Simulation summary

When Mo2S3Se [P-6m2] (P-6m2 site ordering, fraction of unlike pairs = 15%) is calculated with PBE+D3(BJ), the cell volume per atom is 17.8 A^3/atom.
When Pb2SnTiO6 [Pmm2] (+4.5% shear strain between [100] and [010]) is calculated with HSEsol, the calculated direct gap Eg,dir is 2.987 eV.
When SnCd4SeTe4 [R3m] is calculated with PET-OMAD-S (machine-learned potential), the formation energy is -0.30 eV per atom.
We ran MEAM (force field) on Fe3Co [Cmmm] (-3% uniaxial strain along [010]) and found that its cell volume per atom is 11.5 A^3/atom.